Calculated properties

formula, symmetry, case, functional, remark, ¹¹⁵In nuclear quadrupole coupling constant [MHz], electric field gradient asymmetry parameter
bixbyite In2O3, Ia-3, "Be on In's site, charge +1, spin 1, on the In site with 6 O at a mean 2.19 Å, about C1 symmetry, nucleus: In with 6 O at 2.14 to 2.32 Å, 2.14 Å from the atom with the most spin", HSE, "a lower, rearranged state exists; the sign means little, as η is near 1", 55.1, 0.95